Formula & Space group & Method & Result \\
\hline
Ba2Sr3V3O13 & P63/m & r2SCAN+U & density 4.32 g/cm³; energy above competing phases 34 meV/atom \\
CaPbGeO4 & Pnma & r2SCAN+rVV10 & density 5.78 g/cm³; cohesive energy 5.13 eV/atom \\